- otherwise adsorbate-free Si(001)(2×1), band of the Ge-H stretch of GeH bonded to three Si (2 modes per cell) at the reacting site before the step H* + H* → H2(g) (at neighbouring atoms of two dimers in one row (Ge-H and Ge-H)), cell covering 2.4 square nanometres: DFT (PBEsol) (remark: not checked against measurements; rough, from few k-points) IR intensity per cell summed over both in-plane directions 67 km/mol
- hydroxylated wurtzite ZnO(0001), with 5.6 bridging OH per nm², band of the bend of OH bonded to three Zn (the higher in wavenumber of 2 such; 4 modes per cell) at the reacting site before the step O-H* + MoO2Cl2 → O-MoO2Cl* + HCl, 1.1 nm² cell: DFT (PBEsol) (remark: not checked against measurements; the slab has an unscreened polarization field) surface-normal component of the infrared intensity per cell 2.5 km/mol
- alpha-cristobalite SiO2 (101) surface carrying 4.9 × 10¹⁴ NH2/cm², band of the symmetric N-H stretch of weakly hydrogen-bonded NH2 bonded to Si (one mode per cell) at the reacting site before the step N-H* + SiMe3(NMe2) → N-SiMe3* + HNMe2, cell covering 1.6 square nanometres: DFT (PBEsol) (remark: not checked against measurements; one of several forms of this termination) surface-normal component of the infrared intensity per cell 0.1 km/mol
- pristine Ru(0001) slab, band of the antisymmetric N-H stretch of NH2 bonded to two Ru (one mode per cell) at the reacting site after the step NH3 → NH2* + H* (NH3 dissociates at a bond to H), cell covering 1.0 square nanometres: DFT (PBEsol) (remark: not checked against measurements; the product may have lower forms) surface-normal component of the infrared intensity per cell 0.1 km/mol
- adsorbate-free monoclinic HfO2(-111), band of the C-H stretch of CH3 bonded to N (the highest in wavenumber of 3 such; one mode per cell) at the reacting site after the step SiMe3(NMe2) → SiMe3* + NMe2*, cell covering 1.3 square nanometres: DFT (PBEsol) (remark: not checked against measurements; the product may have lower forms; rough, from few k-points) IR intensity per cell summed over both in-plane directions 1.6 km/mol
- β-Si3N4(0001) surface terminated with 6.0 NH2 and 6.0 NH per nm², band of the Hf-N stretch of N bonded to two C and Hf (mixed with the torsion of CH3 bonded to N; one mode per cell) at the reacting site after the step N-H* + HfCp(NMe2)3 → N-Hf(C5H5)(NMe2)2* + HNMe2, cell covering 1.5 square nanometres: rev-vdW-DF2 (remark: not checked against measurements; the product may have lower forms; less sure, as it couples to atoms that were held) surface-normal component of the infrared intensity per cell 0.2 km/mol
- 4H-SiC(0001) with 1 ML of H atop the surface Si atoms, band of the rock of CH3 bonded to Si (the 2nd highest in wavenumber of 3 such; 2 modes per cell) at the reacting site after the step Si-H* + SiMe3(NMe2) → Si-SiMe3* + HNMe2, cell covering 1.0 square nanometres: DFT (PBEsol) (remark: not checked against measurements; the product may have lower forms; rough, from few k-points) IR intensity per cell summed over both in-plane directions 210 km/mol
- hydroxylated alpha-Al2O3 (0001) carrying 15.3 × 10¹⁴ bridging OH/cm², band of the antisymmetric deformation of CH3 bonded to C (mixed with the antisymmetric deformation of CH3 bonded to O; 4 modes per cell) at the reacting site after the step O-H* + Hf(MeCp)2Me(OMe) → O-Hf(MeCp)2(OMe)* + CH4, cell covering 1.4 square nanometres: r2SCAN+rVV10 (remark: not checked against measurements; the product may have lower forms) surface-normal component of the infrared intensity per cell 12 km/mol